Simulation summary

LiFeP (P4/nmm)
functional: revTPSS
average DOS within approximately ±0.4 eV of the Fermi level: 0.495 states/eV per atom

ordered Sn0.5Si0.5Ge2N4 (C2/m)
functional: PET-OMAD-S (machine-learned potential)
formation energy per atom: -0.22 eV/atom

ordered NiGe0.125Si0.875 (Cm), Ag-on-Ni substitution (site 4 of 6), 6.25% Ag
functional: DFT (PBEsol)
average DOS within approximately ±0.4 eV of the Fermi level: 0.296 states/eV per atom

rock-salt lutetium(III) nitride
functional: PET-OMat-S+D3(BJ) (machine-learned potential)
formation energy per atom: -2.10 eV/atom
experimental value: formation enthalpy -339 kJ/mol (rock salt)

(11-20)-oriented TaWN2 surface (P-6m2), 5.8 Å film
functional: PET-OMAD-S (machine-learned potential)
surface energy γ: 2.39 J/m²

wurtzite magnesium telluride, neutral Mg vacancy, 36-atom cell
functional: DFT (r2SCAN)
total magnetization of the cell: 2 μ_B
largest local magnetic moment (spin contribution): 0.230 μ_B

Hg6SSe2Te3 (P3m1), neutral Se vacancy (site 1 of 2), 36-atom cell, from the pure elements
functional: rVV10
remark: doubtful: it includes the strain energy of another functional's geometry
E_form: 1.48 eV

Cd6S3Te2Se (P31m)
functional: DFT (PBE)
K0: 44 GPa

manganese distannide (I4/mcm)
functional: DFT (PBE)
magnetization M: 0.72 μB per atom

FeB-type hafnium monosilicide, Nb-on-Hf substitution, 12.5% Nb
functional: DFT (PBEsol)
average DOS within approximately ±0.4 eV of the Fermi level: 0.317 states/eV per atom

Pt2AgZn (P4/mmm), Au substituting for Ag, 1 in 8
functional: PET-MAD-S 1.6 (machine-learned potential)
energy of substitution: 0.08 eV

tritin tetranitride (P31c), O-on-N substitution (site 4 of 4), 1 in 16
functional: DFT (PBEsol)
cell parameter a: 9.113 Å
c-axis length: 6.667 Å
mean distance between the dopant and its 3 nearest neighbours: 2.082 Å
volume change per atom: 1.326 %

Bi6Te5Se (P3m1)
functional: SevenNet-l3i5 (machine-learned potential)
remark: doubtful: it includes the strain energy of another functional's geometry
formation energy per atom: -0.21 eV/atom

rhombohedral LaAlO3 (R-3c), (11-20) surface, 5.4 Å film
functional: DFT (PBEsol)
average nearest-neighbor distance ⟨dNN⟩: 1.940 Å
film thickness t from the outermost nuclear positions: 4.607 Å
min. internuclear distance: 1.809 Å

LiPbOI (C2/m)
functional: PW91
calculated maximum bandgap in the neighbourhood of the Fermi energy: 2.447 eV
calculated E_gap (HOMO-LUMO): 2.447 eV

(0001)-oriented α-aluminum(III) oxide surface (R-3c), 6.5 Å film
functional: DFT (PBEsol)
average nearest-neighbor distance ⟨dNN⟩: 1.784 Å
film thickness t from the outermost nuclear positions: 4.316 Å
min. internuclear distance: 1.699 Å

B2 ZnAu (Pm-3m), neutral Au vacancy, 32-atom cell
functional: DFT (r2SCAN)
average DOS within approximately ±0.4 eV of the Fermi level: 0.233 states/eV per atom

kotulskite (palladium monotelluride) (P63/mmc), (11-20) facet, 8.4 Å film
functional: DFT (LDA)
work function: 5.12 eV

TiGeSi (Fdd2), neutral H in an interstitial position, 36-atom cell, from the pure elements
functional: vdW-DF-C09
remark: doubtful: it includes the strain energy of another functional's geometry
E_form: 0.26 eV

(100)-oriented MoFeAl surface (I4mm), 5.7 Å film
functional: DFT (PBEsol)
remark: doubtful
average DOS within approximately ±0.2 eV of the Fermi level: 1.123 states/eV per atom

ordered W0.5Mo0.5Te2 (Cm), two-dimensional (2D) nanosheet, 1 layer
functional: SevenNet-0+D3(BJ) (machine-learned potential)
cleavage energy Ecl: 0.59 J/m²

(001)-oriented diiron carbide surface (Pnnm), 5.6 Å film
functional: DFT (PBEsol)
work function: 4.61 eV

(110)-oriented Fe3CoB2 surface (Fmm2), 3.6 Å film
functional: DFT (LDA)
magnetization M: 1.24 μB per atom

WSSe (P3m1), sheet, 3 layers
functional: DFT (PBE)
remark: doubtful
E_vac − E_VBM: 4.40 eV